DFT results

With PBEsol, we obtain for Y$_6$SbAs$_3$Se$_2$ in C2, #5 a bulk modulus of 80 GPa.